A neutral S-on-Se antisite (site 3 of 3) in Pt3TeS2Se3 in Cm (27-atom cell) was studied in rVV10, where its density of states within about 0.4 eV of the Fermi level equals 0.277 states/eV per atom.
Au1 Ir1 Nb3 V3 in R3 was studied in r²SCAN+SOC, where its formation energy equals -0.29 eV per atom.
Within r²SCAN+rVV10, the (100) facet of Co1 Ni1 Ti1 Zn1 in I-4m2 (3.8 Å slab) is found to have a density of states within about 0.2 eV of the Fermi level of 0.875 states/eV per atom.
Within GGA-PBEsol, Sc4IrNi2 in R-3m is found to have a bulk modulus of 103 GPa.
A neutral interstitial H atom (H(i)) in Al2 Hf6 Pt1 in P-62m (27-site supercell) was studied in GGA-PBEsol, where its density of states within about 0.4 eV of the Fermi level equals 0.763 states/eV per atom.
Within rVV10, a free-standing 2D crystal of Cr2 Mn1 O8 in P-3 (1 ML) is found to have a magnetic moment of 0.27 μB per atom.
Within GGA-PBEsol, Cu3 Ni1 in R-3m is found to have a volume of 11.0 Å³ per atom.
Within GGA-PBEsol, the (010) facet of Au2 Cs1 P1 in Cmcm (14.4 Å slab) is found to have a surface energy of 0.16 J/m².
Li replacing Mo (LiMo) in Mo1 N1 Ta1 in P4/nmm (x_Li = 6.25%) was studied in rev-vdW-DF2, where its density of states within about 0.4 eV of the Fermi level equals 0.319 states/eV per atom.
Within r²SCAN0, Bi2 Ca1 Cd1 N1 P1 Sr4 in P4mm (remark: doubtful: it includes the strain energy of another functional's geometry) is found to have an energy of mixing from Sr4CaCdN2Bi2 and Sr4CaCdP2Bi2 in the P4/mmm structure of 21.70 meV/atom.
Au replacing Co (AuCo) (next to 6 Co, 2 Pd and 4 Pt) in Co5 Pd1 Pt2 in I4/mmm (substitution level 1/20) was studied in r²SCAN+rVV10 (remark: doubtful: the cells may differ in a second way, such as a distortion that only some of them made, so their differences needn't come from the stated change), where its net spin moment of the cell equals 42.86 μB.
Within RS-DDH, vanadium replacing Hf in Hf3 La2 O9 in I23 (substitution level 1/6) (remark: doubtful) is found to have a calculated widest gap near the Fermi level of 3.602 eV.
The (100) facet of Ag1 Au1 Br4 Cl2 Cs2 in I4/mmm (15.1 Å slab) was studied in mBEEF, where its calculated band gap equals 1.30 eV.
Within HSE06, Mo replacing Ge (MoGe) in magnesium orthogermanate in I41/amd (substitution level 1/4) is found to have a calculated widest gap near the Fermi level of 2.868 eV, a calculated gap between filled and empty levels of 2.102 eV, a net spin moment of the cell of 2 μB and a largest spin moment on one atom of 1.627 μB. In experiments on Mg2GeO4 (spinel, Fd-3m), the optical gap is 5.1 eV (film, spectroscopic ellipsometry).
Within HSE12, the (110) facet of Ba2 O8 Sn3 in C2/m (5.7 Å slab) (remark: doubtful: it includes the strain energy of another functional's geometry) is found to have a surface energy of 0.84 J/m².
Within HSE06, a thin film exposing the (001) face of Co5 Ni2 (film thickness ~11 Å, {210}-oriented with respect to the parent cubic axes, Fe in place of the outermost Co) (remark: doubtful: the run may have ended in a false, metastable or unconverged electronic or spin state) is found to have a work function of 3.80 eV.
Within LDA, B1 Ga5 N6 in P-62m (remark: doubtful: it includes the strain energy of another functional's geometry) is found to have an energy of mixing from BN and GaN in the P-6m2 structure of 140.7 meV/atom.
Within r²SCAN-L, diiridium trisulfide in Pbcn (remark: doubtful: it includes the strain energy of another functional's geometry) is found to have a formation energy of -0.46 eV per atom. In the lab, it shows a formation enthalpy of -244.5 kJ/mol (298 K).
Within vdW-DF-cx, Al1 Ga1 O4 Zn1 in Imma is found to have a formation energy of -2.35 eV per atom.
SrAuAg in P-6m2 was studied in LDA, where its lowest optical phonon at the zone centre (negative if imaginary) equals 67.02 cm⁻¹.
Mg3 S4 Se2 Zn3 in Cm was studied in HSE06, where its lattice constant a equals 14.72 Å, its lattice constant b equals 3.988 Å and its lattice constant c equals 9.481 Å.
A neutral vacant Zr site (VZr) in O1 Zr2 in P-31m (27-site supercell) was studied in HISS, where its density of states within about 0.4 eV of the Fermi level equals 0.390 states/eV per atom.
Within LDA, the (010) facet of ordered GeS0.5Te0.5 in P21/m (6.0 Å slab) is found to have an electron affinity of 4.24 eV.
orthorhombic molybdenum hemicarbide was studied in r²SCAN, where its density of states within about 0.4 eV of the Fermi level equals 0.548 states/eV per atom.